Formula & System & Theory & Remark & Result \\
\hline
K_i in amorphous Ti$_{38}$B$_{25}$N$_{37}$ & relaxation started from the biggest holes in the network, averaged over sites & PBEsol on r2SCAN geometries & the same calculation in r2SCAN missed its lab check; a learned potential made the glass; other atoms move most in some hops; single hops understate the barrier to diffusion & lowest single-hop migration barrier 2.43 eV; transition-state solution energy for the easiest hop, relative to bulk potassium 4.79 eV \\
In_i in amorphous Hf$_{41}$Si$_{11}$N$_{48}$ & relaxation started from the biggest holes in the network, averaged over sites & r2SCAN & this method missed its lab check; a learned potential made the glass; single hops understate the barrier to diffusion & lowest single-hop migration barrier 1.80 eV; transition-state solution energy for the easiest hop, relative to bulk indium 3.24 eV \\
Re_i in amorphous Ti$_{42}$Si$_8$N$_{50}$ & relaxation started from the biggest holes in the network, averaged over sites & r2SCAN & this method missed its lab check; a learned potential made the glass; the glass settled further at some sites; single hops understate the barrier to diffusion & lowest single-hop migration barrier 1.74 eV; transition-state solution energy for the easiest hop, relative to bulk rhenium 2.73 eV \\
Pt_i in amorphous W$_{50}$Si$_{20}$N$_{30}$ & relaxation started from the biggest holes in the network, averaged over sites & r2SCAN & this method missed its lab check; a learned potential made the glass; single hops understate the barrier to diffusion & lowest single-hop migration barrier 1.55 eV; transition-state solution energy for the easiest hop, relative to bulk platinum 1.41 eV \\
B_i in amorphous Ta$_{50}$N$_{32}$O$_{18}$ & relaxation started from the biggest holes in the network, averaged over sites & RPBE on r2SCAN geometries & the same calculation in r2SCAN missed its lab check; a learned potential made the glass; the glass settled further at some sites; single hops understate the barrier to diffusion & lowest single-hop migration barrier 1.04 eV; transition-state solution energy for the easiest hop, relative to bulk boron 1.39 eV \\
Ta_i in amorphous Ru$_{50}$Ti$_{50}$ & relaxation started from the biggest holes in the network, averaged over sites & r2SCAN & this method missed its lab check; a learned potential made the glass; single hops understate the barrier to diffusion & lowest single-hop migration barrier 1.12 eV \\
Be_i in amorphous Hf$_{41}$Si$_{11}$N$_{48}$ & relaxation started from the biggest holes in the network, averaged over sites & r2SCAN & this method missed its lab check; a learned potential made the glass; single hops understate the barrier to diffusion & lowest single-hop migration barrier 0.80 eV; transition-state solution energy for the easiest hop, relative to bulk beryllium 1.12 eV \\